Simulation summary

PBEsol ΔSCF on r2SCAN+rVV10 geometries gives an N atom (in C8H20HfN2; bonded to 2 C and Hf; one of 2 alike) of the adsorbed product of the step O-Hf(NEt2)3* + H → O-Hf(NEt2)2* + HNEt2 (earlier: Hf(NEt2)4 binds at O-H and loses NEt2 as HNEt2) on silanol-terminated SiO2 (α-cristobalite, (101) face) with 4.9 single ≡Si–OH sites per nm² (θ = 0.61 nm⁻²) (remark: not checked against measurements; the product may have lower forms) a N 1s core-level shift (CLS) vs. N bonded to 2 C and Hf in gas-phase TDEAH of 0.06 eV.
r²SCAN predicts that an O atom (bonded to 2 Ga and 1 Zn; 3.38 Å from the defect) at interstitial H (charge -1; as a hydroxyl; nearest metals Ga at 2.3 Å, Zn at 2.5 Å, Zn at 3.0 Å, In at 3.2 Å and Zn at 3.4 Å) in amorphous In-Ga-Zn-O (In:Ga:Zn = 1:3:2) (remark: not checked against measurements; a learned potential made the glass; metals trap two of the electrons, and in HSE06 such forms are almost never as stable as charge +1; without the cell's charged background, about 0.2 eV higher per unit of positive charge; with the core hole its sign may differ) has an initial-state O 1s core-level shift (CLS) from the mean O binding energy in the defect-free film of 0.30 eV and an O 1s binding energy shift without final-state effects, relative to the same atom in the absence of the defect of 0.03 eV.
LAK on r2SCAN geometries gives an O atom (bonded to 3 In and 1 Ga at 1.89 to 2.28 Å) in amorphous InGaO_x (In/Ga = 3/1) (pristine, quenched model 5) (remark: such values missed their lab check; a learned potential made the glass) a ¹⁷O quadrupole coupling constant (C_Q) of 1.55 MHz.
r2SCAN+rVV10 on rescaled r2SCAN geometries predicts that the point defect Cl_{i} in gold (Fm-3m, #225) (in equilibrium with Cl2 at 1 bar, compound phases excluded) (remark: not checked against measurements; the small cell strains the interstitial, raising its energy) has a log10 of the chlorine solubility (atoms per host atom) at 100 °C of -45.0, a log10 of the chlorine solubility (atoms per host atom) at 400 °C of -26.9 and a log10 of the chlorine solubility (atoms per host atom) at 800 °C of -18.4.
HSE gives a Si vacancy near the Si/Si0.75Ge0.25(001) interface, with the Si pseudomorphic (Si0.75Ge0.25 side of interface 1, depth 2.1 Å, 4 Si first neighbours) (remark: one site in one model; a nearby site is lower; a lower state of another sort isn't counted; this method missed its lab check) an effective correlation energy U for defect charge q = +1 of 0.16 eV, an effective correlation energy U for defect charge q = 0 of 0.44 eV and an effective correlation energy U for defect charge q = -1 of 0.13 eV.
BEEF-vdW on rev-vdW-DF2 geometries gives an ordered monolayer of the phosphonic acid C18H39O3P (R-PO(OH)2 → RPO3H* + ½ H2, R = octadecyl) on bare WC(0001), ending in W (Γ = 3.42 molecules nm⁻², 1/cell) (remark: this kind of calculation missed its lab check; such changes were mostly too negative) a WF shift vs. uncoated substrate of -2.41 eV.
r2SCAN+rVV10 gives the band of the skeletal bend at C bonded to two C, Mo and N (mixed with the symmetric Mo-N stretch of NH bonded to C and two Mo; the 3rd highest in wavenumber of 3 such; one mode per cell) at the reacting site after the step aniline → NHPh* + H* (aniline dissociates at a bond to H) on clean Mo(110) surface (cell area 1.1 nm²) (remark: such values missed their lab check in r2SCAN+rVV10; the product may have lower forms) a wave number (harmonic) of 471 cm-1 and a harmonic band position after H → D exchange of 436 cm-1.
LAK on r2SCAN geometries gives MgZnO2 (Pmc21) with F on 1.56% of the O sites (6.6×10²⁰ cm⁻³) (ordered alloy, periodic array of neutral dopants, site beside 2 Mg and 2 Zn, at the undoped r2SCAN lattice, site symmetry m, no spin-orbit coupling) (remark: the same calculation in HSE06 missed its lab check; another form is close in energy, and other methods may prefer it) a Fermi energy E_F above the valence-band maximum (VBM) of 3.518 eV, an increase in the optical gap ΔE_g,opt of 0.669 eV, an electron Drude effective mass of 0.448 m0 and an unscreened free-carrier plasma energy of 1.43 eV.
r²SCAN predicts that interstitial N in Ga3AlP4 (P-43m) (an ordered alloy) (remark: the spin is unsure; a lower state may be missing) has a number of unpaired electrons per defect of charge +2 of 1, a number of unpaired electrons per defect of charge 0 of 1, a number of unpaired electrons per defect of charge -1 of 0.0, a μ_N in the PAW sphere at defect charge state q = +2 of 0.28 Bohr magnetons and a μ_N in the PAW sphere at defect charge state q = 0 of 0.08 Bohr magnetons.
r2SCAN+rVV10 gives the point defect Sn_{As} in ordered AlSb0.5As0.5 (P-4m2, #115) (atomically ordered alloy) (remark: this charge state isn't settled) a net atomic charge of Sn from Bader analysis, defect charge state +1 of -1.39 e.
r2SCAN+rVV10 predicts that the ligand transfer Cl* + H(Me2amd) → Me2amd* + HCl (Me2amd = N,N'-dimethylacetamidinate), which hands Me2amd to a top La atom (originally bonded to 8 Cl) on LaCl3 surface with (10-10) orientation (1.96 nm² surface cell) has a bond length of the newly formed N–La bond in the product state of 2.43 Å.
r2SCAN+rVV10 gives the reaction In(CH3)2* → InCH3* + CH3(g) (desorption of a radical) at a surface As atom on otherwise clean GaAs(110) (1.35 nm² cell) a r_In-C of the bond to be broken, before breaking of 2.16 Å.